{"formula": "Ti3Co3Ge2Si", "sg": "P-62m, hexagonal", "case": "+0.5% (0001) biaxial strain", "xc": "MACE-MPA-0 (machine-learned potential)", "average volume per atom [Å³/atom]": 14}
{"formula": "Ag6O2ClI", "sg": "P4/mmm", "xc": "MACE-MPA-0 (machine-learned potential)", "remark": "without LO-TO splitting", "highest optical phonon frequency at Γ [cm-1]": 373}
{"formula": "HfGe3O8", "sg": "Amm2, orthorhombic", "xc": "MACE-MPA-0 (machine-learned potential)", "formation energy from the elements [eV atom⁻¹]": -2.1}
{"formula": "ordered W0.25Mo0.75Te2", "sg": "Imm2, orthorhombic", "case": "uniaxially strained by +1.5% along [001]", "xc": "rVV10", "remark": "doubtful", "m_e* [m₀]": 0.56}